Calculated properties

[strained cells' stresses (r²SCAN)] monoclinic Be2 S3 Zn1 (Cc): longitudinal elastic modulus (AMSET input) = 164 GPa